Computed values

Formula	Symmetry	Method	Direct absorption onset at α = 1 μm⁻¹ [eV]	Calculated onset–gap separation (E_onset − E_gap) [eV]	Direct absorption onset at α = 10 μm⁻¹ [eV]	α at 589 nm (direct transitions only) [per μm]	Theoretical maximum power conversion efficiency of a 0.5 μm thick solar cell from direct absorption [%]
orthorhombic RbB3H8	Cmcm	r2SCAN shifted to the HSE06 gap	7.42	0.30	7.57	0.00	0.0
monoclinic Al2VBr8	C2/c	r2SCAN+U+rVV10 shifted to the HSE06 gap	5.23	0.93	5.61	0.00	0.0
monoclinic SrCrSeO6	C2	r2SCAN shifted to the HSE06 gap	2.88	0.00	4.23	0.00	4.6
monoclinic MnPaI6	C2/m	r2SCAN+U+rVV10 shifted to the HSE06 gap	4.09	1.14	4.31	0.00	0.7